First-principles data

rhombohedral Mo4C3 (space group No. 160), (11-20) surface plane, 7.5 Å film; DFT (LDA); density of states within about 0.2 eV of the Fermi level 0.587 states/eV per atom
AgSeF5 (space group Cc); r2SCAN0; computed widest gap near the Fermi level 6.724 eV; computed gap between filled and empty levels 6.724 eV
tetragonal TlGaSe2 (thallium gallium diselenide) (space group No. 140); r2SCAN+rVV10; shear modulus (Hill average) 16.14 GPa; Young's modulus (Hill average) 41.94 GPa; elastic constant C11 51.29 GPa; elastic constant C12 20.46 GPa; elastic constant C13 20.25 GPa; elastic constant C33 102.0 GPa
SrCu7O12 (space group Im-3), neutral Cu vacancy (4-fold site), 40-atom cell, from the pure elements; hybrid DFT (HSE06) (remark: doubtful: it includes the strain energy of another functional's geometry); formation energy 6.39 eV
Ba2Pt3Ga (space group Pmm2); r2SCAN+SOC; density of states within about 0.4 eV of the Fermi level 0.498 states/eV per atom
trigonal Nb3Mn8In (space group No. 156), tantalum at the niobium position (next to 1 In, 12 Mn and 3 Nb), 1 in 9; DFT-PBEsol; density of states within about 0.4 eV of the Fermi level 1.252 states/eV per atom; spin polarisation near the Fermi level 0.84 %; largest spin moment on one atom 0.526 μB
tetragonal CrPO5 (space group No. 85); optPBE-vdW; computed band gap 1.08 eV
tetragonal Co3Zn (space group No. 123); DFT-PBEsol; longitudinal speed of sound in a polycrystal 5.807 km/s; transverse speed of sound in a polycrystal 3.057 km/s; elastic Debye temperature 458.1 K
tetragonal NiAgCu5 (space group No. 107), (100) surface plane, 6.6 Å film; hybrid DFT (HSE06); density of states within about 0.2 eV of the Fermi level 0.275 states/eV per atom
orthorhombic FrPbBi (space group No. 44); MS1 (remark: doubtful: it includes the strain energy of another functional's geometry); formation energy -0.29 eV/atom
Li2CaAg2P2 (space group R-3m), (10-11) surface, 3.6 Å film; hybrid DFT (HSE06); electron affinity 2.67 eV
tetragonal SrMg5Y4 (space group No. 123), neutral vacancy on the magnesium sublattice (site 3 of 3), 40-atom cell, from the pure elements; DFT (LDA) (remark: doubtful: it includes the strain energy of another functional's geometry); formation energy 1.79 eV